DFT results

Calculations on Ti3VIr6 in P21/m with r²SCAN yield a density of states at the Fermi level of 0.57 per eV per atom.
Calculations on orthorhombic Ti3NiPt2GaAl2 in Amm2 with r²SCAN yield an unscreened plasma frequency of 2.69 eV, a Fermi velocity v_F (rms) of 4.07 ×10⁵ m/s, an electrical resistivity times electron MFP of 31.8 ×10⁻¹⁶ Ω m², an ω_p,min of 0.87 eV, a plasma frequency along the direction where it is highest of 4.48 eV and a ρ × λ (best axis) of 12.1 ×10⁻¹⁶ Ω m².
Calculations on monoclinic SbI2Br3Cl6 in C2/m with r2SCAN+rVV10 yield a zz component of the Sb electric-field-gradient tensor in its principal axis system of -3.74 ×10²¹ V/m², an EFG asymmetry parameter η at the Sb site of 0.08, a magnitude of the Sb quadrupole coupling constant of 49.1 MHz, a highest nuclear quadrupole resonance frequency of antimony of 14.7 MHz, a zz component of the I electric-field-gradient tensor in its principal axis system of 6.28 ×10²¹ V/m² and an EFG asymmetry parameter η at the I site of 0.72.
With r²SCAN, we obtain for Ca2InAlO5 in Cmc21 a m_e*[100] of 0.35 mₑ, a conduction-band effective mass along b of 0.41 mₑ and an electron effective mass along the c axis of 0.42 mₑ.
With r2SCAN+SOC, we obtain for RbPt2S3 in R-3m a spin splitting ΔE_VB of 0.00 meV, a valence-band spin-splitting coefficient α of 0.00 eV Å, a spin splitting Δ_CB of 0.00 meV and a SOC-induced spin-splitting parameter α (conduction band) of 0.00 eV Å.
With r2SCAN+U shifted to the HSE06 gap, we obtain for monoclinic KLiVF6 in C2 a static refractive index n(0) of 1.47, an electronic part of the relative permittivity (ε_el) of 2.16, a 589 nm refractive index of 1.48, an optical birefringence (λ → ∞) of 0.018, an optical birefringence at 589 nm of 0.019 and an Abbe value of 47.
With r²SCAN, we obtain for rhombohedral BaRhZnIn in R3m an average Bader volume of Ba of 30.7 Å^3, an average Bader volume of Rh of 26.6 Å^3, an average Bader volume of Zn of 18.2 Å^3 and an average Bader volume of In of 29.3 Å^3.
With r²SCAN, we obtain for monoclinic BaAlTaO5 in C2/c an average volume per atom of 14 Å³ per atom.
With r²SCAN, we obtain for orthorhombic Y2NiSe in Cmcm an unscreened plasma frequency of 2.78 eV, a Fermi velocity v_F (rms) of 2.93 ×10⁵ m/s, an electrical resistivity times electron MFP of 20.0 ×10⁻¹⁶ Ω m², an ω_p,min of 1.77 eV, a plasma frequency along the direction where it is highest of 3.26 eV and a ρ × λ (best axis) of 14.2 ×10⁻¹⁶ Ω m².
With r²SCAN, we obtain for Cd4Al6O12Se in I-43m a band gap pressure coefficient of 45.5 meV/GPa, a calculated slope of E_g versus the natural logarithm of volume of -4.91 eV, a calculated V(∂E_g^dir/∂V) of -5.30 eV and a hydrostatic bulk modulus of 108 GPa.
With r2SCAN shifted to the HSE06 gap, we obtain for Sr3Ga2N4 in C2/c a calculated absorption onset relative to the band gap of 0.11 eV, an absorption threshold for vertical transitions at α = 10 μm⁻¹ of 3.69 eV, a direct optical absorption coefficient α at λ = 589 nm of 0.00 per μm and a limiting efficiency of a 0.5-micrometre-thick solar cell based on the direct absorption spectrum of 6.4 %.
Calculations on hexagonal SrMg6In4 in P-6m2 with r²SCAN yield an ε″ (interband, 3 eV) of 9.9 and an ε″ (interband, 5 eV) of 2.0.